diffusion of the pair of substitutional Cl and a vacancy on Si sites along the (110) twin boundary in MnP-type NiSi by PBEsol (remark: not checked against measurements) => segregation energy relative to the same defect in bulk NiSi (negative = favourable) -1.27 eV